Simulation summary

CaMg3Ga2 in C2/m
functional: r²SCAN
volume: 22.8 Å³ per atom